Relaxed structures from a DFT study of the reaction CoCp(CO)2 → Co(C5H5)(CO)* + CO (neutral ligand's displacement) on α-cristobalite SiO2(101) with 4.9 single silanols per nm²

They can include metastable forms and reference structures, such as a clean host or a free molecule. Learned potentials proposed many of the starting structures, and made any amorphous part.

A slab (C7CoH21O66Si32), relaxed in r2SCAN+rVV10 with the first 40 atoms held:
127
Lattice="12.8567 0 0 -2.0524 12.6918 0 0 0 25" pbc="T T F"
H 7.08 2.814 6
H 3.353 5.987 6
H -0.375 9.16 6
H 8.755 12.333 6
H 1.73 0.184 6.474
H 10.859 3.357 6.474
H 7.132 6.53 6.474
H 3.405 9.703 6.474
O 5.86 1.102 7.332
O 2.133 4.275 7.332
O 11.262 7.448 7.332
O 7.535 10.621 7.332
Si 6.589 2.542 7.355
Si 2.862 5.715 7.355
Si -0.866 8.888 7.355
Si 8.264 12.061 7.355
Si 2.254 0.295 7.843
O 9.267 0.518 7.774
Si 11.383 3.467 7.843
O 5.539 3.691 7.774
Si 7.656 6.64 7.843
O 1.812 6.864 7.774
Si 3.929 9.813 7.843
O 10.941 10.037 7.774
O 0 2.816 7.898
O 9.129 5.989 7.898
O 5.402 9.162 7.898
O 1.675 12.335 7.898
Si 5.232 0.017 8.345
O 2.383 1.84 8.29
Si 1.505 3.19 8.345
O 11.512 5.013 8.29
Si 10.634 6.363 8.345
O 7.785 8.186 8.29
Si 6.907 9.536 8.345
O 4.058 11.358 8.29
O 7.806 2.577 8.414
O 4.078 5.75 8.414
O 0.351 8.923 8.414
O 9.481 12.096 8.414
Si 5.38 4.894 8.848
Si 9.101 1.72 8.851
O 10.409 2.669 8.865
O 6.681 5.85 8.862
Si 1.65 8.064 8.853
O 2.952 9.02 8.864
Si 10.781 11.24 8.857
O -0.773 12.194 8.864
O 5.225 0.652 9.829
O 1.536 3.8 9.838
O 10.679 7.006 9.82
O 6.931 10.169 9.829
O 8.86 1.164 10.347
O 5.202 4.318 10.343
O 1.453 7.477 10.346
O 10.6 10.693 10.368
O 9.248 5.287 11.196
Si 9.999 6.722 11.246
O 5.422 8.525 11.217
Si 4.573 0.419 11.285
O 0.076 2.134 11.259
Si 0.881 3.543 11.287
Si 6.245 9.919 11.263
O 1.735 11.691 11.277
O 3.567 1.626 11.649
O -0.142 4.758 11.604
O 8.946 7.901 11.567
O 5.257 11.142 11.611
Si 9.369 1.338 11.873
Si 5.681 4.551 11.872
Si 1.923 7.682 11.883
Si 11.044 10.856 11.92
O 10.837 0.693 12.017
O 7.152 3.936 12.122
O 3.394 7.068 12.13
O 5.808 6.122 12.228
O -0.336 10.259 12.173
O 9.514 2.894 12.293
O 2.033 9.248 12.253
O 5.755 0.431 12.386
Si 12.353 1.105 12.371
O 2.021 3.558 12.43
Si 8.702 4.286 12.357
O 11.15 6.75 12.385
Si 4.935 7.474 12.357
O 7.396 9.876 12.401
Si 1.216 10.634 12.397
O -1.73 12.408 12.378
Si -0.384 5.881 12.743
Si 8.722 9.012 12.726
O 8.342 0.559 12.847
Si 3.388 2.76 12.804
O 4.621 3.803 12.82
O 0.871 6.899 12.835
O 9.986 10.013 12.809
Si 5.014 12.262 12.758
O 12.479 1.873 13.803
O 8.931 5.033 13.796
O 5.151 8.151 13.825
O 1.436 11.266 13.879
H 9.831 4.975 14.148
H 8.623 7.277 14.121
O 8.439 8.227 14.132
H 2.35 11.447 14.139
O -0.74 5.161 14.16
H 6.051 8.109 14.172
O 4.645 11.551 14.174
O 3.329 2.136 14.286
H -0.377 4.278 14.302
H 5.068 10.712 14.381
H 0.045 1.401 14.53
H 2.773 1.377 14.484
H 11.439 8.152 14.515
H 0.771 9.41 15.433
O 8.457 11.218 15.433
C -1.253 8.498 15.522
O 1.3 0.339 15.62
C 9.514 10.9 15.758
C -1.128 11.958 15.864
C -0.108 9.157 16.005
Co 11.104 10.415 16.188
H 9.655 8.059 16.526
C 10.655 8.458 16.594
C -0.33 9.497 17.39
C 11.246 9.04 17.76
H 0.365 10.026 18.022
H 10.777 9.146 18.725

A slab (C7CoH21O66Si32), relaxed in r2SCAN+rVV10 with the first 40 atoms held:
127
Lattice="12.8567 0 0 -2.0524 12.6918 0 0 0 25" pbc="T T F"
H 7.08 2.814 6
H 3.353 5.987 6
H -0.375 9.16 6
H 8.755 12.333 6
H 1.73 0.184 6.474
H 10.859 3.357 6.474
H 7.132 6.53 6.474
H 3.405 9.703 6.474
O 5.86 1.102 7.332
O 2.133 4.275 7.332
O 11.262 7.448 7.332
O 7.535 10.621 7.332
Si 6.589 2.542 7.355
Si 2.862 5.715 7.355
Si -0.866 8.888 7.355
Si 8.264 12.061 7.355
Si 2.254 0.295 7.843
O 9.267 0.518 7.774
Si 11.383 3.467 7.843
O 5.539 3.691 7.774
Si 7.656 6.64 7.843
O 1.812 6.864 7.774
Si 3.929 9.813 7.843
O 10.941 10.037 7.774
O 0 2.816 7.898
O 9.129 5.989 7.898
O 5.402 9.162 7.898
O 1.675 12.335 7.898
Si 5.232 0.017 8.345
O 2.383 1.84 8.29
Si 1.505 3.19 8.345
O 11.512 5.013 8.29
Si 10.634 6.363 8.345
O 7.785 8.186 8.29
Si 6.907 9.536 8.345
O 4.058 11.358 8.29
O 7.806 2.577 8.414
O 4.078 5.75 8.414
O 0.351 8.923 8.414
O 9.481 12.096 8.414
Si 9.104 1.719 8.853
O 10.407 2.674 8.864
Si 5.376 4.891 8.852
O 6.68 5.846 8.864
Si 1.652 8.066 8.85
O 2.953 9.023 8.864
Si 10.782 11.239 8.857
O -0.774 12.195 8.862
O 5.254 0.666 9.819
O 1.536 3.83 9.822
O 10.631 6.985 9.839
O 6.918 10.186 9.817
O 8.903 1.143 10.349
O 5.166 4.314 10.346
O 1.47 7.491 10.349
O 10.613 10.678 10.365
O 0.038 2.185 11.218
O 5.472 8.515 11.24
O 1.736 11.694 11.223
Si 4.568 0.423 11.252
Si 0.843 3.59 11.252
O 9.175 5.357 11.302
Si 9.977 6.764 11.298
Si 6.242 9.941 11.254
O 3.546 1.627 11.58
O -0.167 4.809 11.563
O 8.984 7.991 11.646
O 5.213 11.143 11.583
Si 9.37 1.357 11.886
Si 5.639 4.516 11.882
Si 1.934 7.708 11.884
Si 11.066 10.906 11.908
O 10.842 0.749 12.129
O 7.103 3.886 12.111
O 3.406 7.113 12.16
O -0.32 10.307 12.193
O 9.485 2.921 12.264
O 5.769 6.083 12.253
O 2.044 9.276 12.257
O -1.68 12.476 12.269
O 5.723 0.443 12.386
Si 12.382 1.152 12.366
O 1.989 3.598 12.395
Si 8.636 4.29 12.405
O 11.148 6.76 12.419
Si 4.962 7.472 12.38
O 7.406 9.986 12.37
Si 1.235 10.667 12.382
Si 3.314 2.737 12.742
Si -0.374 5.903 12.743
Si 4.991 12.267 12.729
O 8.319 0.561 12.829
O 4.577 3.744 12.83
O 0.885 6.917 12.824
Si 8.725 9.138 12.766
O 10.005 10.124 12.844
O -0.268 1.877 13.816
O 5.202 8.153 13.842
O 1.539 11.365 13.828
O 8.759 4.914 13.894
H 2.477 11.381 14.078
O 4.617 11.538 14.143
H 0.605 1.765 14.214
O 2.987 1.994 14.153
H -0.46 4.178 14.161
O -0.6 5.133 14.158
H 6.111 8.116 14.175
O 8.313 8.501 14.198
H 3.313 1.093 14.265
H 9.634 5.097 14.253
H 5.047 10.697 14.335
H 8.927 7.918 14.662
H 2.467 8.735 14.775
O -1.211 11.142 15.33
H 1.457 6.349 15.484
O 10.412 7.185 15.618
C -0.741 10.141 15.642
C 1.999 8.49 15.715
C 11.39 7.773 15.821
C 1.485 7.238 16.093
Co -0.048 8.652 16.15
C 1.75 9.399 16.795
H 1.995 10.45 16.796
C 0.942 7.36 17.424
C 1.137 8.686 17.87
H 0.458 6.569 17.974
H 0.837 9.097 18.82

A slab (C7CoH21O66Si32), relaxed in r2SCAN+rVV10 with the first 40 atoms held:
127
Lattice="12.8567 0 0 -2.0524 12.6918 0 0 0 25" pbc="T T F"
H 7.08 2.814 6
H 3.353 5.987 6
H -0.375 9.16 6
H 8.755 12.333 6
H 1.73 0.184 6.474
H 10.859 3.357 6.474
H 7.132 6.53 6.474
H 3.405 9.703 6.474
O 5.86 1.102 7.332
O 2.133 4.275 7.332
O 11.262 7.448 7.332
O 7.535 10.621 7.332
Si 6.589 2.542 7.355
Si 2.862 5.715 7.355
Si -0.866 8.888 7.355
Si 8.264 12.061 7.355
Si 2.254 0.295 7.843
O 9.267 0.518 7.774
Si 11.383 3.467 7.843
O 5.539 3.691 7.774
Si 7.656 6.64 7.843
O 1.812 6.864 7.774
Si 3.929 9.813 7.843
O 10.941 10.037 7.774
O 0 2.816 7.898
O 9.129 5.989 7.898
O 5.402 9.162 7.898
O 1.675 12.335 7.898
Si 5.232 0.017 8.345
O 2.383 1.84 8.29
Si 1.505 3.19 8.345
O 11.512 5.013 8.29
Si 10.634 6.363 8.345
O 7.785 8.186 8.29
Si 6.907 9.536 8.345
O 4.058 11.358 8.29
O 7.806 2.577 8.414
O 4.078 5.75 8.414
O 0.351 8.923 8.414
O 9.481 12.096 8.414
Si 5.373 4.891 8.849
Si 1.654 8.067 8.849
Si 9.103 1.719 8.853
O 10.407 2.673 8.865
O 6.68 5.842 8.866
O 2.954 9.024 8.863
Si 10.782 11.238 8.858
O -0.774 12.195 8.862
O 5.269 0.672 9.815
O 1.527 3.827 9.825
O 10.64 6.967 9.846
O 6.929 10.185 9.817
O 5.13 4.313 10.336
O 1.484 7.494 10.349
O 8.896 1.153 10.353
O 10.613 10.675 10.366
Si 4.584 0.409 11.243
O 0.051 2.181 11.239
O 5.532 8.473 11.234
O 1.753 11.682 11.19
Si 0.858 3.586 11.269
O 9.191 5.347 11.327
Si 10.011 6.747 11.318
Si 6.273 9.913 11.259
O 3.558 1.603 11.583
O -0.145 4.804 11.606
O 5.222 11.093 11.6
O 9.016 7.974 11.657
Si 9.371 1.334 11.89
Si 5.639 4.484 11.861
Si 1.968 7.718 11.877
Si 11.082 10.897 11.905
O 7.105 3.829 12.012
O 10.848 0.732 12.106
O 3.439 7.113 12.143
O 2.085 9.287 12.246
O -0.298 10.299 12.169
O 9.469 2.889 12.323
O 5.789 6.041 12.265
O -1.668 12.467 12.269
O 5.741 0.414 12.377
Si 12.384 1.138 12.37
O 2.021 3.583 12.393
Si 8.618 4.263 12.38
O 11.186 6.747 12.429
Si 4.998 7.443 12.376
O 7.439 9.97 12.372
Si 1.254 10.667 12.359
Si 3.333 2.709 12.748
Si 4.999 12.23 12.732
O 8.332 0.519 12.831
O 4.607 3.705 12.835
Si -0.324 5.916 12.777
O 0.919 6.949 12.827
Si 8.758 9.121 12.774
O 10.035 10.11 12.852
O 12.545 1.841 13.833
O 8.751 4.97 13.835
O 5.24 8.129 13.835
O 1.547 11.388 13.797
H 2.48 11.39 14.064
H 3.271 1.032 14.226
H 0.565 1.784 14.235
O 3.018 1.961 14.158
H -0.62 4.256 14.233
O -0.407 5.196 14.226
H 6.153 8.107 14.16
O 8.347 8.48 14.206
O 4.618 11.515 14.152
H 5.026 10.662 14.339
H 8.677 4.437 14.627
H 8.966 7.891 14.657
H 2.493 8.763 14.74
O -1.166 11.226 15.342
H 1.458 6.409 15.524
O 10.445 7.302 15.741
C 2.048 8.545 15.697
C -0.685 10.232 15.666
C 11.434 7.88 15.903
C 1.522 7.31 16.114
Co 0.015 8.751 16.183
H 2.104 10.527 16.738
C 1.842 9.48 16.764
C 1.018 7.469 17.456
C 1.245 8.8 17.869
H 0.535 6.697 18.034
H 0.978 9.235 18.818

A slab (C7CoH21O66Si32), relaxed in r2SCAN+rVV10 with the first 40 atoms held:
127
Lattice="12.8567 0 0 -2.0524 12.6918 0 0 0 25" pbc="T T F"
H 7.08 2.814 6
H 3.353 5.987 6
H -0.375 9.16 6
H 8.755 12.333 6
H 1.73 0.184 6.474
H 10.859 3.357 6.474
H 7.132 6.53 6.474
H 3.405 9.703 6.474
O 5.86 1.102 7.332
O 2.133 4.275 7.332
O 11.262 7.448 7.332
O 7.535 10.621 7.332
Si 6.589 2.542 7.355
Si 2.862 5.715 7.355
Si -0.866 8.888 7.355
Si 8.264 12.061 7.355
Si 2.254 0.294 7.843
O 9.266 0.518 7.774
Si 11.383 3.467 7.843
O 5.539 3.691 7.774
Si 7.656 6.64 7.843
O 1.812 6.864 7.774
Si 3.929 9.813 7.843
O 10.942 10.037 7.774
O 0 2.816 7.898
O 9.129 5.989 7.898
O 5.402 9.162 7.898
O 1.675 12.335 7.898
Si 5.232 0.017 8.345
O 2.383 1.84 8.29
Si 1.505 3.19 8.345
O 11.512 5.013 8.29
Si 10.634 6.363 8.345
O 7.785 8.186 8.29
Si 6.907 9.536 8.345
O 4.058 11.358 8.29
O 7.806 2.577 8.414
O 4.078 5.75 8.414
O 0.351 8.923 8.414
O 9.48 12.096 8.414
Si 9.102 1.72 8.848
O 10.41 2.67 8.865
Si 5.379 4.892 8.853
O 6.68 5.85 8.863
Si 1.648 8.065 8.852
O 2.954 9.017 8.866
Si 10.778 11.24 8.852
O -0.772 12.189 8.867
O 5.264 0.639 9.831
O 1.554 3.808 9.834
O 10.684 7.008 9.82
O 6.921 10.156 9.838
O 8.872 1.157 10.341
O 5.201 4.315 10.348
O 1.424 7.5 10.349
O 10.562 10.687 10.357
O 9.264 5.287 11.195
Si 4.638 0.377 11.29
O 0.149 2.108 11.255
Si 0.926 3.529 11.29
Si 10.027 6.713 11.256
O 5.492 8.502 11.295
Si 6.286 9.913 11.301
O 1.823 11.634 11.275
O 3.603 1.565 11.638
O -0.122 4.714 11.622
O 8.99 7.897 11.61
O 5.292 11.126 11.671
Si 9.422 1.335 11.852
Si 5.697 4.515 11.879
Si 1.931 7.654 11.877
Si 11.068 10.845 11.885
O 10.891 0.682 11.965
O 3.404 7.027 12.041
O -0.312 10.214 12.048
O 7.179 3.91 12.094
O 9.565 2.894 12.264
Si 8.725 4.27 12.344
O 5.801 6.079 12.269
O 2.028 9.203 12.335
O 5.805 0.404 12.404
Si 12.404 1.085 12.355
O 2.083 3.554 12.416
O 11.189 6.722 12.384
Si 4.927 7.433 12.38
O 7.469 9.889 12.408
Si 1.224 10.606 12.37
O -1.678 12.386 12.36
O 8.415 0.567 12.847
Si 3.41 2.697 12.788
O 4.666 3.718 12.827
Si -0.36 5.841 12.756
O 0.909 6.843 12.839
Si 8.782 9.018 12.759
O 10.059 10.014 12.844
Si 5.088 12.27 12.808
O 12.514 1.85 13.786
O 8.935 4.998 13.793
O 1.423 11.353 13.804
O 4.97 8.056 13.876
H -0.882 8.669 14.081
O 3.2 2 14.232
H 9.831 4.949 14.154
O -0.708 5.127 14.177
H 8.62 7.324 14.199
O 8.543 8.287 14.194
H 5.809 8.378 14.219
H 3.431 1.067 14.296
H -0.374 4.23 14.298
O 4.937 11.641 14.289
H 4.08 11.261 14.506
H -0.156 1.305 14.557
H 0.958 10.971 14.578
C -0.672 8.577 15.135
H 1.524 8.23 15.217
C 0.583 8.356 15.729
O -1.819 12.441 15.756
H 10.161 8.886 16.035
C -1.174 11.517 16.008
C 11.212 8.696 16.19
Co -0.218 10.162 16.419
C 1.053 11.117 17.075
C 0.391 8.338 17.156
C -0.991 8.507 17.435
O 1.904 11.755 17.508
H 1.174 8.21 17.887
H 11.409 8.531 18.411

A slab (C6CoH21O65Si32), relaxed in r2SCAN+rVV10 with the first 40 atoms held:
125
Lattice="12.8567 0 0 -2.0524 12.6918 0 0 0 25" pbc="T T F"
H 7.08 2.814 6
H 3.353 5.987 6
H -0.375 9.16 6
H 8.755 12.333 6
H 1.73 0.184 6.474
H 10.859 3.357 6.474
H 7.132 6.53 6.474
H 3.405 9.703 6.474
O 5.86 1.102 7.332
O 2.133 4.275 7.332
O 11.262 7.448 7.332
O 7.535 10.621 7.332
Si 6.589 2.542 7.355
Si 2.862 5.715 7.355
Si -0.866 8.888 7.355
Si 8.264 12.061 7.355
Si 2.254 0.295 7.843
O 9.267 0.518 7.774
Si 11.383 3.467 7.843
O 5.539 3.691 7.774
Si 7.656 6.64 7.843
O 1.812 6.864 7.774
Si 3.929 9.813 7.843
O 10.941 10.037 7.774
O 0 2.816 7.898
O 9.129 5.989 7.898
O 5.402 9.162 7.898
O 1.675 12.335 7.898
Si 5.232 0.017 8.345
O 2.383 1.84 8.29
Si 1.505 3.19 8.345
O 11.512 5.013 8.29
Si 10.634 6.363 8.345
O 7.785 8.186 8.29
Si 6.907 9.536 8.345
O 4.058 11.358 8.29
O 7.806 2.577 8.414
O 4.078 5.75 8.414
O 0.351 8.923 8.414
O 9.481 12.096 8.414
Si 9.102 1.719 8.847
O 10.408 2.67 8.864
Si 5.378 4.893 8.855
O 6.681 5.847 8.863
Si 1.647 8.067 8.855
O 2.953 9.018 8.866
Si 10.776 11.24 8.851
O -0.769 12.186 8.865
O 5.307 0.617 9.837
O 1.568 3.804 9.836
O 10.646 6.997 9.83
O 6.941 10.158 9.832
O 8.869 1.135 10.333
O 5.187 4.335 10.359
O 1.42 7.531 10.364
O 10.54 10.701 10.351
O 0.103 2.117 11.206
Si 4.669 0.374 11.287
Si 0.905 3.52 11.275
O 9.251 5.305 11.268
Si 10.019 6.73 11.292
O 5.496 8.485 11.262
Si 6.305 9.887 11.284
O 1.829 11.647 11.311
O 3.648 1.583 11.581
O -0.112 4.724 11.608
O 5.28 11.09 11.632
O 8.999 7.921 11.673
Si 9.415 1.323 11.844
Si 5.683 4.515 11.893
Si 1.926 7.664 11.896
Si 11.066 10.873 11.872
O 10.88 0.665 11.974
O 3.408 7.057 12.033
O -0.316 10.22 11.962
O 7.156 3.892 12.087
O 9.546 2.879 12.241
Si 12.393 1.096 12.333
O 5.772 6.068 12.326
O -1.646 12.423 12.317
O 5.809 0.374 12.434
O 2.048 3.488 12.426
Si 8.701 4.253 12.378
O 11.213 6.731 12.384
Si 4.938 7.447 12.38
O 2.013 9.214 12.388
O 7.459 9.885 12.409
Si 1.189 10.598 12.359
O 8.398 0.548 12.837
Si 3.408 2.673 12.752
O 4.644 3.707 12.835
Si -0.352 5.835 12.762
Si 8.801 9.068 12.807
O 10.055 10.082 12.84
Si 5.099 12.218 12.772
O 0.924 6.83 12.851
O 12.498 1.886 13.749
O 8.842 4.882 13.865
O 5.135 8.067 13.866
O 1.28 11.306 13.856
H 1.432 12.263 13.905
H 4.974 9.005 14.022
O 3.287 1.788 14.114
H -0.478 4.15 14.215
H 9.732 5.038 14.204
O -0.684 5.093 14.167
H -0.841 8.393 14.205
O 4.927 11.388 14.161
O 8.699 8.453 14.297
H -0.008 1.421 14.528
H 8.016 7.798 14.468
H 2.633 1.983 14.792
H 4.842 11.861 14.99
H 1.71 8.505 15.087
C -0.504 8.834 15.129
Co 0.098 10.834 15.417
C 0.847 8.881 15.618
C -0.528 12.373 15.645
O 1.067 0.756 15.814
H 10.485 9.666 15.989
C -1.307 9.507 16.066
C 0.882 9.524 16.875
C -0.448 9.966 17.136
H 1.749 9.677 17.497
H -0.774 10.52 18.002

A slab (C6CoH21O65Si32), relaxed in r2SCAN+rVV10 with the first 40 atoms held:
125
Lattice="12.8567 0 0 -2.0524 12.6918 0 0 0 25" pbc="T T F"
H 7.08 2.814 6
H 3.353 5.987 6
H -0.375 9.16 6
H 8.755 12.333 6
H 1.73 0.184 6.474
H 10.859 3.357 6.474
H 7.132 6.53 6.474
H 3.405 9.703 6.474
O 5.86 1.102 7.332
O 2.133 4.275 7.332
O 11.262 7.448 7.332
O 7.535 10.621 7.332
Si 6.589 2.542 7.355
Si 2.862 5.715 7.355
Si -0.866 8.888 7.355
Si 8.264 12.061 7.355
Si 2.254 0.295 7.843
O 9.267 0.518 7.774
Si 11.383 3.467 7.843
O 5.539 3.691 7.774
Si 7.656 6.64 7.843
O 1.812 6.864 7.774
Si 3.929 9.813 7.843
O 10.941 10.037 7.774
O 0 2.816 7.898
O 9.129 5.989 7.898
O 5.402 9.162 7.898
O 1.675 12.335 7.898
Si 5.232 0.017 8.345
O 2.383 1.84 8.29
Si 1.505 3.19 8.345
O 11.512 5.013 8.29
Si 10.634 6.363 8.345
O 7.785 8.186 8.29
Si 6.907 9.536 8.345
O 4.058 11.358 8.29
O 7.806 2.577 8.414
O 4.078 5.75 8.414
O 0.351 8.923 8.414
O 9.481 12.096 8.414
Si 1.652 8.064 8.85
Si 9.105 1.718 8.856
O 10.407 2.674 8.864
Si 5.379 4.894 8.853
O 6.681 5.848 8.863
O 2.95 9.025 8.862
Si 10.781 11.237 8.851
O -0.775 12.194 8.864
O 5.233 0.666 9.822
O 1.504 3.83 9.828
O 10.652 7.006 9.822
O 6.929 10.188 9.819
O 1.471 7.469 10.338
O 10.601 10.644 10.343
O 8.912 1.147 10.358
O 5.195 4.33 10.357
O 9.188 5.351 11.242
O 5.453 8.539 11.22
Si 4.565 0.463 11.27
O 0.039 2.199 11.268
Si 0.825 3.615 11.273
Si 9.968 6.771 11.258
Si 6.248 9.949 11.257
O 1.721 11.742 11.292
O 3.564 1.682 11.604
O -0.184 4.829 11.611
O 8.95 7.984 11.575
O 5.233 11.165 11.583
Si 9.378 1.357 11.898
Si 5.666 4.562 11.891
Si 1.947 7.699 11.871
Si 11.06 10.875 11.88
O 3.416 7.097 12.132
O 10.847 0.746 12.152
O 7.128 3.938 12.156
O 2.074 9.281 12.179
O -0.321 10.28 12.152
O -1.682 12.448 12.217
O 9.492 2.924 12.268
O 5.799 6.129 12.255
O 5.739 0.483 12.382
Si 12.395 1.129 12.385
O 1.989 3.64 12.4
Si 8.678 4.312 12.385
O 11.119 6.808 12.393
Si 4.956 7.501 12.373
O 7.405 9.965 12.388
Si 1.228 10.631 12.365
Si 8.729 9.099 12.733
Si 4.991 12.281 12.732
O 8.325 0.567 12.846
Si 3.326 2.807 12.751
O 4.598 3.798 12.838
Si -0.404 5.967 12.751
O 0.876 6.945 12.81
O 9.999 10.1 12.822
O 8.916 5.001 13.842
O 5.195 8.214 13.815
O -0.228 1.746 13.87
O 1.562 11.277 13.858
H 2.514 11.373 14.058
O 4.555 11.55 14.125
H 0.685 1.771 14.184
O 2.971 2.107 14.179
H 9.815 4.937 14.195
O -0.764 5.295 14.187
H 6.084 8.137 14.187
O 8.407 8.368 14.151
H 8.757 7.48 14.288
H 4.92 10.682 14.333
H 3.554 1.426 14.524
H -0.16 4.652 14.566
H -1.465 11.974 14.813
O 2.416 7.941 15.305
C 1.772 8.908 15.329
H 10.907 9.397 15.364
Co 0.779 10.284 15.422
C -1 11.394 15.597
C -1.246 10.037 15.872
C -0.02 11.894 16.531
H 2.408 0.214 16.57
C -0.361 9.668 16.938
H -0.279 8.685 17.376
C 0.36 10.837 17.373
H 1.075 10.878 18.179

A slab (C6CoH21O65Si32), relaxed in r2SCAN+rVV10 with the first 40 atoms held:
125
Lattice="12.8567 0 0 -2.0524 12.6918 0 0 0 25" pbc="T T F"
H 7.08 2.814 6
H 3.353 5.987 6
H -0.375 9.16 6
H 8.755 12.333 6
H 1.73 0.184 6.474
H 10.859 3.357 6.474
H 7.132 6.53 6.474
H 3.405 9.703 6.474
O 5.86 1.102 7.332
O 2.133 4.275 7.332
O 11.262 7.448 7.332
O 7.535 10.621 7.332
Si 6.589 2.542 7.355
Si 2.862 5.715 7.355
Si -0.866 8.888 7.355
Si 8.264 12.061 7.355
Si 2.254 0.294 7.843
O 9.266 0.518 7.774
Si 11.383 3.467 7.843
O 5.539 3.691 7.774
Si 7.656 6.64 7.843
O 1.812 6.864 7.774
Si 3.929 9.813 7.843
O 10.942 10.037 7.774
O 0 2.816 7.898
O 9.129 5.989 7.898
O 5.402 9.162 7.898
O 1.675 12.335 7.898
Si 5.232 0.017 8.345
O 2.383 1.84 8.29
Si 1.505 3.19 8.345
O 11.512 5.013 8.29
Si 10.634 6.363 8.345
O 7.785 8.186 8.29
Si 6.907 9.536 8.345
O 4.058 11.358 8.29
O 7.806 2.577 8.414
O 4.078 5.75 8.414
O 0.351 8.923 8.414
O 9.48 12.096 8.414
Si 5.381 4.894 8.848
Si 9.1 1.718 8.852
O 10.408 2.668 8.866
O 6.68 5.853 8.862
Si 1.65 8.063 8.85
O 2.95 9.022 8.866
Si 10.778 11.24 8.856
O -0.771 12.189 8.866
O 5.218 0.646 9.832
O 1.558 3.809 9.833
O 10.665 7.006 9.824
O 6.942 10.181 9.822
O 8.856 1.147 10.343
O 5.217 4.318 10.343
O 1.457 7.468 10.341
O 10.576 10.694 10.365
O 0.107 2.126 11.228
O 9.274 5.29 11.234
O 5.466 8.522 11.213
Si 4.615 0.444 11.313
Si 0.897 3.539 11.277
Si 10.023 6.724 11.272
Si 6.272 9.925 11.261
O 1.811 11.695 11.369
O -0.139 4.74 11.588
O 8.986 7.907 11.633
O 5.262 11.133 11.609
O 3.598 1.635 11.684
Si 9.399 1.312 11.86
Si 5.715 4.547 11.867
Si 1.952 7.644 11.871
Si 11.06 10.869 11.902
O 10.872 0.669 11.968
O 7.18 3.92 12.113
O 3.434 7.055 12.094
O -0.313 10.248 12.07
O 5.85 6.119 12.223
Si 12.379 1.104 12.344
O 9.541 2.867 12.272
Si 4.973 7.465 12.345
O 2.049 9.211 12.261
O -1.68 12.419 12.347
O 5.824 0.482 12.38
O 2.03 3.563 12.428
Si 8.731 4.261 12.373
O 11.199 6.751 12.385
O 7.432 9.909 12.389
Si 1.222 10.585 12.378
Si -0.357 5.852 12.744
Si 3.404 2.788 12.823
O 4.649 3.814 12.817
O 0.924 6.842 12.829
Si 8.753 9.05 12.757
O 10.026 10.044 12.834
Si 5.044 12.257 12.757
O 8.402 0.514 12.856
O 12.474 1.883 13.766
O 8.955 4.952 13.832
O 5.161 8.151 13.813
O 1.395 11.156 13.92
H 9.854 4.898 14.185
O -0.708 5.119 14.152
H 6.047 8.085 14.192
H -0.89 8.376 14.181
O 8.418 8.361 14.194
H 2.284 11.411 14.214
O 4.634 11.534 14.157
O 3.355 2.191 14.313
H -0.388 4.215 14.262
H 4.985 10.652 14.323
H 8.797 7.494 14.371
H 0.007 1.416 14.524
H 2.562 1.802 14.696
C -0.571 8.789 15.124
H 1.616 8.325 15.167
Co 0.139 10.752 15.43
C -0.421 12.321 15.586
O 1.217 0.73 15.686
C 0.758 8.756 15.664
H 10.444 9.754 15.911
C -1.366 9.519 16.027
C 0.785 9.405 16.921
C -0.524 9.926 17.131
H 1.634 9.507 17.576
H -0.848 10.504 17.982
